1. reaction of the F⁻ anion with Si(OH)2F–OSi(OH)3 (model compound for SiO2) that cleaves the Si–O linkage in water, without additional explicit water molecules, etchant 1 mol L⁻¹, associative route: PBE0-D3(BJ)/SMD//B3LYP-D4 (remark: this method missed its lab check; with so few waters the separated reactants lie too high, so the etchant seems too reactive) free energy of the pre-reaction complex with respect to the isolated reactants at 25 °C -75.6 kJ/mol, ΔG_TS1 relative to the sum of the isolated reactants (Si–F bond making, T = 25 °C) -57.3 kJ/mol, ΔG(separated reactants → intermediate adduct) at 25 °C -77.9 kJ/mol, Gibbs free energy ΔG at 25 °C of the second transition state, in which the Si–O bond breaks and H is transferred, referenced to infinitely separated reactants -13.1 kJ/mol, ΔG of the product complex vs. separated reactants (25 °C) -55.1 kJ/mol
2. reaction of the F⁻ anion with GeH2(SiH3)–SiH3 (model compound for SiGe) that cleaves the Ge–Si linkage in water, 1 further explicit water, etchant at 1 mol/L, direct path with no adduct: DLPNO-CCSD(T)/CBS//B3LYP-D4 plus ωB97M-V/SMD solvation (remark: this method missed its lab check; with so few waters the separated reactants lie too high, so the etchant seems too reactive) free energy of the pre-reaction complex with respect to the isolated reactants at 25 °C 29.9 kJ/mol, Gibbs energy of the first transition state relative to the separated reactants (Ge-F forms, Ge-O forms and Ge-Si breaks, 25 °C) 138.9 kJ/mol, relative Gibbs energy ΔG of the intermediate (bond cleaved, incoming group bound to the central atom, 25 °C, separated reactants as zero) 137.1 kJ/mol, Gibbs free energy of the second transition state (H transfer) relative to the separated reactants at 25 °C 153.7 kJ/mol, ΔG of the product complex vs. separated reactants (25 °C) 49.1 kJ/mol
3. the aqueous cleavage of the Si-O bond of Si(OH)3-OSi(OH)2F (a cluster model of SiO2) by HF with H3O⁺, 3 further explicit waters, etchant at 1 mol/L, its parts already together, associative path: r2SCAN-D4/SMD//B3LYP-D4 (remark: this method missed its lab check) free energy of the pre-reaction complex with respect to the isolated reactants at 25 °C 19.3 kJ/mol, first transition-state Gibbs energy referenced to infinitely separated reactants (silicon–fluorine bond formation and 2 hydrogen transfers, 25 °C) 53.8 kJ/mol, free energy of intermediate 1 (adduct) at 25 °C with respect to the separated reactants 24.3 kJ/mol, ΔG of the second intermediate vs. separated reactants (adduct, 25 °C) 44.4 kJ/mol, ΔG of the product complex vs. separated reactants (25 °C) 14.0 kJ/mol
4. aqueous cleavage of the Si-H bond of Si(OSiH3)2(SiH3)-H (a cluster model of silicon's native oxide) by acid hydrolysis with H3O⁺, 3 additional explicit water molecules, 1 M etchant, direct pathway without adduct formation: LC-ωPBE-D3(BJ)/SMD//B3LYP-D4 (remark: this method missed its lab check; probably too high, as the hydronium must stay beside the bond) free energy of the pre-reaction complex with respect to the isolated reactants at 25 °C 42.6 kJ/mol, transition-state Gibbs energy with respect to the separated reactants at 25 °C (Si-O bond forming, Si-H bond breaking, 3 hydrogen transfers) 121.9 kJ/mol, ΔG of the product complex vs. separated reactants (25 °C) -41.9 kJ/mol
5. NH3-assisted hydrolysis of the Ge-H bond in GeH(SiH3)2-H, a SiGe cluster model, in water, 3 additional explicit water molecules, 1 M etchant, direct pathway without adduct formation: ωB97M-V/SMD//B3LYP-D4 (remark: this method missed its lab check) free energy of the pre-reaction complex with respect to the isolated reactants at 25 °C 28.7 kJ/mol, free energy barrier measured from the isolated reactants at 25 °C for forming Ge–O and breaking Ge–H with H transfer 146.5 kJ/mol, ΔG of the product complex vs. separated reactants (25 °C) 32.7 kJ/mol
6. wet-etch reaction in which HF in water breaks the Si-Si bond of silicon modeled as a SiF3-SiH(SiH3)2 cluster, plus 3 explicit H2O, etchant conc. 1 M, proceeding associatively: r2SCAN-D4/SMD//B3LYP-D4 (remark: this method missed its lab check) free energy of the pre-reaction complex with respect to the isolated reactants at 25 °C 17.7 kJ/mol, G_rel of the Si–F bond-forming, H-transfer transition state TS1 (25 °C, zero at separated reactants) 25.3 kJ/mol, free energy of intermediate 1 (adduct) at 25 °C with respect to the separated reactants -1.5 kJ/mol, Gibbs free energy ΔG at 25 °C of the second transition state, in which the Si–Si bond breaks, referenced to infinitely separated reactants 76.1 kJ/mol, G_rel of intermediate 2 after bond scission and attachment of a new group to the center (25 °C, reference: separated reactants) 67.4 kJ/mol, ΔG of the product complex vs. separated reactants (25 °C) -87.9 kJ/mol
7. the aqueous cleavage of the Sn-O bond of Sn(OH)3-OSn(OH)3 (a cluster model of SnO2) by HF with H3O⁺, 3 further explicit waters, etchant at 1 mol/L, its parts already together, a path on which the metal first binds the new group: ωB97M-V/SMD//B3LYP-D4 (remark: this method missed its lab check; includes the metal's uptake of water; the metal may hold too few waters; forms with a further bridge, which can be much lower, were left out) free energy of the pre-reaction complex with respect to the isolated reactants at 25 °C -118.1 kJ/mol, first transition-state Gibbs energy referenced to infinitely separated reactants (tin–fluorine bond formation and 2 hydrogen transfers, 25 °C) -81.9 kJ/mol, ΔG of the product complex vs. separated reactants (25 °C) -133.1 kJ/mol
8. GeH2(OH)-GeH3 + H2O + H3O⁺ in water, Ge-Ge bond cleavage by acid hydrolysis (cluster model of germanium), 3 additional explicit water molecules, 1 M etchant, direct pathway without adduct formation: ωB97M-V/SMD//B3LYP-D4 (remark: this method missed its lab check; probably too high, as the hydronium must stay beside the bond) free energy of the pre-reaction complex with respect to the isolated reactants at 25 °C 19.8 kJ/mol, Gibbs energy of the transition state relative to the separated reactants (Ge-O forming, Ge-Ge breaking and H transfer, 25 °C) 180.8 kJ/mol, ΔG of the product complex vs. separated reactants (25 °C) 20.6 kJ/mol
9. oxidation of the Ge–Si bond in Ge(OH)3-SiH3 (a cluster model of SiGe) by aqueous H2O2 in the presence of F⁻, stepwise oxidation by 1 molar preassociated etchant with 3 added explicit waters: ωB97M-V/C-PCM//B3LYP-D4 (remark: this method missed its lab check) free energy of the pre-reaction complex with respect to the isolated reactants at 25 °C 1.5 kJ/mol, ΔG_TS1 relative to the sum of the isolated reactants (Si–F bond making, T = 25 °C) 26.3 kJ/mol, Gibbs free energy of the first intermediate (bond intact) relative to the separated reactants at 25 °C 10.1 kJ/mol, free energy of the second transition state (Ge–Si bond breaking) relative to the isolated reactants at 25 °C 15.1 kJ/mol, G(INT2) − G(separated reactants) at 25 °C (bond cleaved, no new bond in its place) -33.9 kJ/mol, Gibbs free energy change from the separate reactants to transition state 3 (forming the Si–O bond and transferring H) at 25 °C -18.3 kJ/mol
10. In(OH)2(H2O)–OIn(OH)2(H2O) + H2O (aqueous In–O cleavage assisted by NH3, In2O3 cluster model), extra explicit H2O: 3, etchant: 1 mol/L, reaction type: hydrolysis: LC-ωPBE-D3(BJ)/SMD//B3LYP-D4 (remark: this method missed its lab check; includes the metal's uptake of water; the metal may hold too few waters; forms with a further bridge, which can be much lower, were left out) free energy of the pre-reaction complex with respect to the isolated reactants at 25 °C -48.8 kJ/mol, ΔG of the product complex vs. separated reactants (25 °C) -16.9 kJ/mol
11. the aqueous cleavage of the Si-N bond of Si(CH3)3-NHSiH3 (a cluster model of SiCN) by OH⁻ with N(CH3)4⁺, 3 further explicit waters, etchant at 1 mol/L, its parts already together, associative path: ωB97M-V/SMD//B3LYP-D4 (remark: this method missed its lab check) free energy of the pre-reaction complex with respect to the isolated reactants at 25 °C 26.1 kJ/mol, ΔG_TS1 relative to the sum of the isolated reactants (Si–O bond making, T = 25 °C) 77.2 kJ/mol, ΔG(separated reactants → intermediate adduct) at 25 °C 74.1 kJ/mol, Gibbs free energy ΔG at 25 °C of the second transition state, in which the Si–N bond breaks and H is transferred, referenced to infinitely separated reactants 88.7 kJ/mol, ΔG of the product complex vs. separated reactants (25 °C) -19.1 kJ/mol
12. the aqueous cleavage of the Si-C bond of Si(OSiH3)2(OH)-CH3 (a cluster model of a low-k organosilicate) by water (helped by NH3), 3 further explicit waters, etchant at 1 mol/L, associative path: ωB97M-V/C-PCM//B3LYP-D4 (remark: this method missed its lab check) free energy of the pre-reaction complex with respect to the isolated reactants at 25 °C 26.4 kJ/mol, G_rel of the Si–O bond-forming, H-transfer transition state TS1 (25 °C, zero at separated reactants) 73.2 kJ/mol, ΔG(separated reactants → intermediate adduct) at 25 °C 61.1 kJ/mol, Gibbs free energy of TS2 (Si–C bond cleavage with H transfer) relative to the separated reactants at 25 °C 167.7 kJ/mol, ΔG of the product complex vs. separated reactants (25 °C) -65.2 kJ/mol
13. aqueous cleavage of the Si-H bond of SiH(NH2)2-H (a cluster model of hydrogen-rich nitride or polysilazane) by F⁻, plus 3 explicit H2O, etchant conc. 1 M, proceeding associatively: ωB97M-V/SMD//B3LYP-D4 (remark: this method missed its lab check) free energy of the pre-reaction complex with respect to the isolated reactants at 25 °C 33.1 kJ/mol, first transition-state Gibbs energy referenced to infinitely separated reactants (silicon–oxygen bond formation and 2 hydrogen transfers, 25 °C) 88.9 kJ/mol, free energy of intermediate 1 (adduct) at 25 °C with respect to the separated reactants 8.3 kJ/mol, Gibbs free energy of TS2 (Si–F bond formation) relative to the separated reactants at 25 °C 62.5 kJ/mol, ΔG of the second intermediate vs. separated reactants (adduct, 25 °C) 33.5 kJ/mol, ΔG‡ for Si-H bond cleavage via TS3 measured from the separated reactants at 25 °C 80.2 kJ/mol
14. hydrolysis of the Si–N bond in the silicon nitride cluster model Si(OH)3-NHSiH3 by water in aqueous solution, model with 4 extra explicit waters, reacting associatively in pure water: ωB97M-V/SMD//B3LYP-D4 (remark: this method missed its lab check) free energy of the pre-reaction complex with respect to the isolated reactants at 25 °C 14.0 kJ/mol, ΔG_TS1 relative to the sum of the isolated reactants (Si–O bond making, T = 25 °C) 77.6 kJ/mol, free energy of intermediate 1 (adduct) at 25 °C with respect to the separated reactants 76.0 kJ/mol, ΔG of the second intermediate vs. separated reactants (adduct, 25 °C) 87.9 kJ/mol, Int3 adduct free energy vs. free reactants (25 °C) 26.9 kJ/mol, free energy of the Si–N bond-breaking transition state TS4 relative to the isolated reactants at 25 °C 28.6 kJ/mol
15. the aqueous cleavage of the Ge-H bond of GeH(SiH3)2-H (a cluster model of SiGe) by water (helped by H3PO4), 3 further explicit waters, etchant at 1 mol/L, direct path with no adduct: ωB97M-V/SMD//B3LYP-D4 (remark: this method missed its lab check) free energy of the pre-reaction complex with respect to the isolated reactants at 25 °C 30.6 kJ/mol, free energy barrier measured from the isolated reactants at 25 °C for forming Ge–O and breaking Ge–H with H transfer 149.7 kJ/mol, ΔG of the product complex vs. separated reactants (25 °C) 35.4 kJ/mol
16. aqueous oxidation of the Ge-Si bond of Ge(OH)-Si at a corner of a ten-atom cage cut from silicon and capped with H, as on a (111) face, with Si elsewhere (a cluster model of SiGe) by H2O2, reactants plus 3 explicit H2O, etchant conc. 1 M, multistep oxidative route: ωB97M-V/C-PCM//B3LYP-D4 (remark: this method missed its lab check) free energy of the pre-reaction complex with respect to the isolated reactants at 25 °C 20.8 kJ/mol, first transition-state Gibbs energy referenced to infinitely separated reactants (silicon–oxygen bond formation and 3 hydrogen transfers, 25 °C) 81.8 kJ/mol, Gibbs free energy of the first intermediate (bond intact) relative to the separated reactants at 25 °C 69.0 kJ/mol, free energy of the second transition state (Ge–Si bond breaking) relative to the isolated reactants at 25 °C 79.4 kJ/mol, G(INT2) − G(separated reactants) at 25 °C (bond cleaved, no new bond in its place) 55.2 kJ/mol, Gibbs energy of the third transition state relative to the separated reactants (Ge-O forms, O-O breaks and 2 H transfers, 25 °C) 85.4 kJ/mol